gas-phase reaction BCl2(O2CH) → BCl2 + O2CH; ωB97M-V//PBE0-D3(BJ) (remark: not checked against measurements); bond dissociation enthalpy, ΔH_298 552.7 kJ mol⁻¹; Gibbs free energy of reaction at 298 K and 1 bar 503 kJ mol⁻¹; Gibbs free energy of reaction at 500 K and 1 bar 468 kJ mol⁻¹; Gibbs free energy of reaction at 700 K and 1 bar 433 kJ mol⁻¹
amorphous Al2O3 surface with an OH density of 7.2 nm⁻², reaction C5H15N2Si* + H* → CH4 + C4H12N2Si* at a full inhibitor layer of tris(dimethylamino)(methyl)silane (bound by SiMe(NMe2)3 + H* → SiC5H15N2* + C2H7N; 1.8 per nm²), 1.11 nm² supercell; r2SCAN+rVV10 (remark: this method missed its lab check on layers' densities and losses; one patch of a glass that a learned potential made; the slab has a lower form); energy barrier 1.65 eV; reaction energy ΔE, products in the adsorbed state -0.36 eV; ΔE_rxn (separated products) -0.14 eV; product desorption energy 0.22 eV